First-principles data

low-density amorphous InGaZnO4 (5.53 g/cm³), H atom (neighbours Ga at 1.69 Å (which has 3 O), In at 1.92 Å (4 O); nearest O at 2.68 and 2.74 Å) at an O vacancy with one H 3.2 Å away (charge -1; as H on metal; the missing O was bonded to 3 In and 1 Ga; the metals nearest to the vacant site are Zn at 1.4 Å, In at 1.8 Å, In at 2.3 Å, Ga at 3.0 Å and Ga at 3.5 Å)
functional: LAK on r2SCAN geometries
remark: such values missed their lab check, which had only other elements; a learned potential made the glass; metals trap two of the electrons, and in HSE06 such forms are almost never as stable as charge +1; includes a lasting rearrangement of the glass
quadrupole coupling C_Q of ²H: 0.064 MHz
field-gradient asymmetry η: 0.36

amorphous Ga-Zn-O with Ga:Zn = 5:1, H atom (neighbours Ga at 1.54 Å (which has 4 O); nearest O at 2.40 and 2.72 Å) at an O vacancy holding one H (charge -1; as H on metal; the missing O was bonded to 3 Ga; nearest metals Ga at 1.6 Å, Ga at 1.7 Å, Ga at 2.1 Å, Ga at 3.2 Å and Ga at 3.6 Å)
functional: HSE06 on r2SCAN geometries
remark: such values missed their lab check, which had only other elements; a learned potential made the glass; metals trap two of the electrons
quadrupole coupling C_Q of ²H: 0.078 MHz
field-gradient asymmetry η: 0.08

non-crystalline In–Ga–Zn oxide with [In]:[Ga]:[Zn] = 3:1:2, H atom (neighbours Ga at 1.60 Å (which has 3 O), In at 2.22 Å (4 O), In at 2.39 Å (5 O); nearest O at 2.49 and 2.71 Å) at an O vacancy holding one H (charge -1; as H on metal; the missing O was bonded to 3 In and 1 Ga; nearest metals In at 2.0 Å, Ga at 2.1 Å, In at 2.2 Å, In at 2.2 Å and Zn at 3.3 Å)
functional: LAK on r2SCAN geometries
remark: such values missed their lab check, which had only other elements; a learned potential made the glass; it may ionize in a larger cell; metals trap two of the electrons, and in HSE06 such forms are almost never as stable as charge +1
quadrupole coupling C_Q of ²H: 0.071 MHz
field-gradient asymmetry η: 0.32

amorphous In-Ga-O with In:Ga = 1:2, H atom (of a hydroxyl; nearest O at 0.971 and 2.37 Å; its O has Ga at 1.96 Å (which has 5 O), In at 2.23 Å (6 O)) at interstitial H (charge +1; as a hydroxyl; nearest metals Ga at 2.5 Å, Ga at 2.7 Å, Ga at 2.7 Å, In at 2.7 Å and Ga at 3.3 Å)
functional: HSE06 on r2SCAN geometries
remark: such values missed their lab check, which had only other elements; a learned potential made the glass
quadrupole coupling C_Q of ²H: 0.282 MHz
field-gradient asymmetry η: 0.06

non-crystalline In–Ga–Zn oxide with [In]:[Ga]:[Zn] = 2:3:1, H atom (of a hydroxyl; nearest O at 0.983 and 1.84 Å; its O has In at 2.29 Å (which has 6 O), In at 2.38 Å (5 O), In at 2.41 Å (6 O)) at interstitial H (charge -1; as a hydroxyl; nearest metals Ga at 2.3 Å, In at 2.8 Å, In at 2.8 Å, In at 2.9 Å and Ga at 2.9 Å)
functional: HSE06 on r2SCAN geometries
remark: such values missed their lab check, which had only other elements; a learned potential made the glass; metals trap two of the electrons, and in HSE06 such forms are almost never as stable as charge +1; includes a lasting rearrangement of the glass
quadrupole coupling C_Q of ²H: 0.236 MHz
field-gradient asymmetry η: 0.04

non-crystalline In–Ga–Zn oxide with [In]:[Ga]:[Zn] = 5:1:6, H atom (of a hydroxyl; nearest O at 0.969 and 2.35 Å; its O has In at 2.19 Å (which has 5 O), In at 2.19 Å (6 O), In at 2.25 Å (5 O)) at interstitial H (charge +1; as a hydroxyl; nearest metals In at 2.5 Å, In at 2.6 Å, In at 2.7 Å, Ga at 2.7 Å and Zn at 3.0 Å)
functional: LAK on r2SCAN geometries
remark: such values missed their lab check, which had only other elements; a learned potential made the glass
quadrupole coupling C_Q of ²H: 0.292 MHz
field-gradient asymmetry η: 0.03

non-crystalline In–Ga–Zn oxide with [In]:[Ga]:[Zn] = 5:1:3, H atom (neighbours Zn at 1.67 Å (which has 4 O), In at 2.11 Å (5 O); nearest O at 2.63 and 2.79 Å) at an O vacancy holding one H (charge -1; as H on metal; the missing O was bonded to 2 In, 1 Ga and 1 Zn; nearest metals Ga at 1.8 Å, In at 2.1 Å, In at 2.2 Å, Zn at 2.2 Å and In at 3.5 Å)
functional: LAK on r2SCAN geometries
remark: such values missed their lab check, which had only other elements; a learned potential made the glass; it may ionize in a larger cell; metals trap two of the electrons, and in HSE06 such forms are almost never as stable as charge +1
quadrupole coupling C_Q of ²H: 0.064 MHz
field-gradient asymmetry η: 0.08

non-crystalline In–Ga–Zn oxide with [In]:[Ga]:[Zn] = 2:1:3, H atom (neighbours Zn at 1.69 Å (which has 3 O), In at 1.96 Å (5 O); nearest O at 2.78 and 2.80 Å) at an O vacancy holding one H (charge +1; as H on metal; the missing O was bonded to 1 In, 1 Ga and 1 Zn; nearest metals Zn at 1.9 Å, In at 2.2 Å, In at 3.0 Å, Zn at 3.1 Å and Zn at 3.1 Å)
functional: DFT (r2SCAN)
remark: such values missed their lab check, which had only other elements; a learned potential made the glass; includes a lasting rearrangement of the glass; the sign means little, as η is near 1
quadrupole coupling C_Q of ²H: 0.033 MHz
field-gradient asymmetry η: 0.98